DFT results

We ran HSE on K2NaLiZn2Te4 in C222 (remark: doubtful: it includes the strain energy of another functional's geometry) and found that its mixing energy relative to KLiZnTe2 and KNaZnTe2 in the I-4m2 structure is -1.159 meV atom⁻¹.